Calculated properties

InGaZnO4 with an amorphous structure, O atom (neighbours Ga at 1.91 Å (which has 4 O), Ga at 1.98 Å (4 O), Zn at 2.15 Å (4 O), In at 2.20 Å (5 O); 3.62 Å from the defect) at an O vacancy holding one H (charge +1; as H on metal; the missing O was bonded to 1 In, 1 Ga and 2 Zn; nearest metals Ga at 1.9 Å, Zn at 2.3 Å, Zn at 2.4 Å, In at 2.5 Å and Zn at 3.2 Å)
functional: r²SCAN
remark: not checked against measurements; a learned potential made the glass; without the cell's charged background, about 0.2 eV higher per unit of positive charge; with the core hole its sign may differ
initial-state O 1s binding-energy shift (relative to its element's mean in the defect-free film): 1.02 eV
initial-state O 1s binding-energy shift (relative to the same atom without the defect): 0.62 eV

non-crystalline In–Ga–Zn oxide with [In]:[Ga]:[Zn] = 2:1:2, O atom (bonded to 1 Ga and 3 Zn; 3.01 Å from the defect) at interstitial H (charge +1; as a hydroxyl; nearest metals Ga at 2.3 Å, Ga at 2.5 Å, Zn at 2.7 Å, Ga at 3.3 Å and In at 3.3 Å)
functional: r²SCAN
remark: not checked against measurements; a learned potential made the glass; includes a lasting rearrangement of the glass; without the cell's charged background, about 0.2 eV higher per unit of positive charge; with the core hole its sign may differ
initial-state O 1s binding-energy shift (relative to its element's mean in the defect-free film): -0.04 eV
initial-state O 1s binding-energy shift (relative to the same atom without the defect): 0.18 eV